Calculations on the (10-10) face of Ta4SiC2 in P63/mmc, no. 194 with DFT (r2SCAN) yield a γ_surf of 2.38 J/m2.
Calculations on the (010) face of TlAsO2 in Cc, no. 9 with DFT (r2SCAN) yield a γ_surf of 0.14 J/m2.
Calculations on the (1-11) face of Ag8Cd15Ga8GeS32 in P1, no. 1 with DFT (r2SCAN) yield a γ_surf of 0.39 J/m2.
With r2SCAN+rVV10, we obtain for the (10-1) surface of Sc6O5 in C2/m a γ_surf of 1.26 J/m2.
With DFT (r2SCAN), we obtain for the (11-1) face of Ba4Sr2Y3Sb3O18 in P1, no. 1 a γ_surf of 1.15 J/m2.
With DFT (r2SCAN), we obtain for the (110) surface of RhIr7 in Fm-3m a γ_surf of 3.02 J/m2.
Calculations on the (01-11) surface of Th2(CN2)N2 in P-3m1 with DFT (r2SCAN) yield a γ_surf of 0.79 J/m2.
Calculations on the (105) face of MgCdGe2P4 in I-4, no. 82 with DFT (r2SCAN) (remark: may be polar) yield a γ_surf of 0.89 J/m2.